Simulation summary

Q: What does r2SCAN+SOC give for V2FePt8 in C2/m, no. 12?
A: The magnetic anisotropy constant is 1.37 MJ/m³ and the magnetic anisotropy energy is 0.46 meV per magnetic atom.

Task: estimate the DFT (r2SCAN) result for ScPd6Au2 in P4_2/mnm, no. 136.
Answer: quadrupole coupling size (Au) 123 MHz and highest NQR line (Au) 61.5 MHz

Task: estimate the r2SCAN+rVV10 with HSE06 band edges result for PbI2 monolayer contacted by HfTe2 (remark: this method failed a lab check: a barrier's change between two contacts, against spectra).
Answer: electron barrier 0.533 eV

Task: estimate the r2SCAN+SOC result for holes in Sb4O5Cl2 in P21/c.
Answer: highest power factor over relaxation time (with a coefficient of at least 100 microvolt per K, 600 K) 18 ×10¹⁰ W/(m K² s)

Task: estimate the DFT (r2SCAN) result for MgSe2O7 in P-1, no. 2 (at T = 300 K).
Answer: four phonon percent of heat carrying phonons scattering 10 and tunnelling percent of conductivity 14

Q: What does r2SCAN+U give for CoGa2IrO8 in Cmmm, no. 65?
A: The field gradient Vzz (Ir) is -36.8 ×10²¹ V/m², the field gradient's asymmetry (Ir) is 0.37, the quadrupole coupling size (Ir) is 725 MHz and the highest NQR line (Ir) is 371 MHz.

Task: estimate the r2SCAN with HSE06 band edges result for Zr_La in LaYZn2As2O2 in P4mm, no. 99 (remark: further charges may be stable).
Answer: zero phonon line (hole capture at charge 0) 1.34 eV, relaxation energy (hole capture at charge 0) 0.31 eV, mean phonon energy (hole capture at charge 0) 51 meV, emission peak if radiative (hole capture at charge 0) 1.03 eV and emission width at 300 K (hole capture at charge 0) 0.34 eV

Task: estimate the DFT (r2SCAN) result for CaCuP2 in Fmm2, no. 42.
Answer: daylight through a 10 nm film 54 %

Q: What does r2SCAN+SOC give for free carriers (electrons) in 2H-MoTe2 (remark: The undoped crystal's own electrons and holes change the coefficient by 10 μV/K or more up to 10¹⁹ per cm³ at 900 K, and the second set's often at heavier doping and lower temperature too. Those values hang on the gap, and on giving electrons and holes the same relaxation time. r2SCAN usually makes a gap too narrow. HSE06 gives these bands a gap of 1.15 eV)?
A: The highest power factor over relaxation time (with a coefficient of at least 100 microvolt per K, 300 K) is 25 ×10¹⁰ W/(m K² s).

Q: What does DFT (r2SCAN) give for Ba2IrAuGe in P4/nmm, no. 129?
A: The field gradient Vzz (Ir) is -0.32 ×10²¹ V/m², the field gradient's asymmetry (Ir) is 0.00, the quadrupole coupling size (Ir) is 6.24 MHz, the highest NQR line (Ir) is 3.12 MHz, the field gradient Vzz (Au) is -24.5 ×10²¹ V/m² and the field gradient's asymmetry (Au) is 0.00.

Task: estimate the r2SCAN+SOC result for MnRh2Zn in P4/mmm.
Answer: orbital moments (spins along [1 −1 0], Mn) 0.020 μB, orbital moments (spins along [1 −1 0], Rh) -0.001 μB, orbital moments (spins along c, Mn) 0.024 μB and orbital moments (spins along c, Rh) 0.005 μB

Q: What does DFT (r2SCAN) give for non-crystalline Co66Y5B29 (remark: a learned potential made the glass; the density missed its lab check)?
A: The mean coordination by solid-angle shells is 11.755 and the mean bond length by solid-angle shells is 2.407 Å.